DFT results

1. ScCuGe [P31m], Al substituting for Ge (next to 3 Cu and 6 Sc), 1 in 9: PBEsol density of states within about 0.4 eV of the Fermi energy 0.313 states/eV per atom
2. Bi3 Te4, I on the Te site (6-fold site) in a sheet, 6.25% I: r2SCAN density of states within about 0.4 eV of the Fermi energy 0.461 states/eV per atom
3. L12 PtNi3 [Pm-3m, cubic], Rh on the Pt site, 1 in 8: TASK density of states within about 0.4 eV of the Fermi energy 1.171 states/eV per atom, spin polarisation of the electronic states near the Fermi level -75.69 %, largest single-site spin moment (m_max) 0.917 μB
4. Ni2 Rh7 [P-31m, trigonal], Pt on the Ni site, 1 in 6: HSE06 density of states within about 0.4 eV of the Fermi energy 0.752 states/eV per atom, spin polarisation of the electronic states near the Fermi level 5.47 %, largest single-site spin moment (m_max) 1.378 μB